First-principles data

| Formula | Symmetry | Case | Method | Remark | Result |
|---|---|---|---|---|---|
| AlSb | F-43m | 90° Shockley partial, Burgers vector 1/6⟨112⟩, line along ⟨110⟩, glide plane (111), core structure: glide set, with the single-period reconstruction, dipole array with cores 21 Å apart | HSE06 on r²SCAN geometries | this method missed its lab check; the cell has little or no gap, so it may not be converged; an electronic state is unsure | highest occupied electronic state of the two cores, referenced to the bulk valence band edge (bulk Eg = 1.79 eV) 0.34 eV; LUMO energy above the bulk valence-band edge, both cores considered, with a bulk bandgap of 1.79 eV 0.45 eV |
| boron phosphide (BP) | F-43m, No. 216 | 60° perfect dislocation, Burgers vector 1/2⟨110⟩, line along ⟨110⟩, glide plane (111), core structure: glide set, with a 5/7 ring and a single period, dipole array with cores 16 Å apart | DFT (r2SCAN) | the same calculation in HSE06 missed its lab check; the cell has little or no gap, so it may not be converged; bands overlap or are partly filled | highest occupied electronic state of the two cores, referenced to the bulk valence band edge (bulk Eg = 1.42 eV) 0.66 eV; LUMO energy above the bulk valence-band edge, both cores considered, with a bulk bandgap of 1.42 eV 0.72 eV |
| AlAs | F-43m | perfect screw dislocation, Burgers vector 1/2⟨110⟩, line along ⟨110⟩, core structure: shuffle set, in the middle of a six-membered ring, dipole array with cores 20 Å apart | dielectric-dependent r²SCAN hybrid on r²SCAN geometries | the same calculation in HSE06 missed its lab check | highest occupied level relative to the bulk VBM (bulk band gap 2.35 eV) 0.26 eV; lowest unoccupied state above the bulk valence band maximum, for a bulk band gap of 2.35 eV 2.20 eV |
| gallium phosphide (GaP) | F-43m, No. 216 | screw-oriented perfect dislocation, Burgers vector b = 1/2⟨110⟩, ξ = ⟨110⟩, lowest-energy core configuration among those tried, dipole supercell, d_core–core = 19 Å | HSE06 on r²SCAN geometries | this method missed its lab check | highest occupied level relative to the bulk VBM (bulk band gap 2.23 eV) 0.28 eV; lowest unoccupied state above the bulk valence band maximum, for a bulk band gap of 2.23 eV 1.94 eV |
| silicon carbide (SiC) | F-43m, No. 216 | 30° Shockley partial dislocation, Burgers vector 1/6⟨112⟩, line along ⟨110⟩, glide plane (111), core structure: glide set, with its core atoms paired along the line, dipole array with cores 15 Å apart | DFT (r2SCAN) | the same calculation in HSE06 missed its lab check | highest occupied electronic state of the two cores, referenced to the bulk valence band edge (bulk Eg = 1.72 eV) 0.49 eV; LUMO energy above the bulk valence-band edge, both cores considered, with a bulk bandgap of 1.72 eV 1.85 eV |
| indium phosphide (InP) | F-43m, No. 216 | Lomer dislocation, Burgers vector 1/2⟨110⟩, line along ⟨110⟩, glide plane (001), core structure: 5/7 ring, dipole array with cores 21 Å apart | HSE06 on r²SCAN geometries | this method missed its lab check; the crystal between the cell's cores is strongly sheared | highest occupied electronic state of the two cores, referenced to the bulk valence band edge (bulk Eg = 1.36 eV) 0.44 eV; LUMO energy above the bulk valence-band edge, both cores considered, with a bulk bandgap of 1.36 eV 0.91 eV |
| BAs | F-43m | 90° Shockley partial, Burgers vector 1/6⟨112⟩, line along ⟨110⟩, glide plane (111), core structure: glide set, with the double-period reconstruction, dipole array with cores 17 Å apart | dielectric-dependent r²SCAN hybrid on r²SCAN geometries | the same calculation in HSE06 missed its lab check | highest occupied electronic state of the two cores, referenced to the bulk valence band edge (bulk Eg = 1.9 eV) 0.12 eV; LUMO energy above the bulk valence-band edge, both cores considered, with a bulk bandgap of 1.9 eV 0.99 eV |
| GaSb | F-43m | 90° Shockley partial, Burgers vector 1/6⟨112⟩, line along ⟨110⟩, glide plane (111), core structure: glide set, with the double-period reconstruction, dipole array with cores 21 Å apart | DFT (r2SCAN) | the same calculation in HSE06 missed its lab check | highest occupied electronic state of the two cores, referenced to the bulk valence band edge (bulk Eg = 0.42 eV) 0.07 eV; LUMO energy above the bulk valence-band edge, both cores considered, with a bulk bandgap of 0.42 eV 0.37 eV |
| zinc telluride (ZnTe) | F-43m, No. 216 | Lomer dislocation, slip vector 1/2⟨110⟩ on (001), dislocation line ∥ ⟨110⟩, minimum-energy core of those found, 21 Å between the two cores of the dipole | DFT (r2SCAN) | the same calculation in HSE06 missed its lab check; the crystal between the cell's cores is strongly sheared | highest occupied electronic state of the two cores, referenced to the bulk valence band edge (bulk Eg = 1.8 eV) 0.84 eV; LUMO energy above the bulk valence-band edge, both cores considered, with a bulk bandgap of 1.8 eV 1.01 eV |
| CdTe | F-43m | 30° Shockley partial, Burgers vector 1/6⟨112⟩, line along ⟨110⟩, glide plane (111), core structure: glide set, unreconstructed, dipole array with cores 22 Å apart | DFT (r2SCAN) | the same calculation in HSE06 missed its lab check | highest occupied electronic state of the two cores, referenced to the bulk valence band edge (bulk Eg = 1.17 eV) 0.36 eV; LUMO energy above the bulk valence-band edge, both cores considered, with a bulk bandgap of 1.17 eV 1.12 eV |
| indium nitride (InN) | P6_3mc, No. 186 | a-type threading dislocation, Burgers vector 1/3⟨11-20⟩, line along [0001], glide plane (1-100), core structure: 4 ring, dipole array with cores 20 Å apart | DFT (r2SCAN) | the same calculation in HSE06 missed its lab check; the cell has little or no gap, so it may not be converged | highest occupied level relative to the bulk VBM (bulk band gap 0.08 eV) 0.30 eV; lowest unoccupied state above the bulk valence band maximum, for a bulk band gap of 0.08 eV 0.33 eV |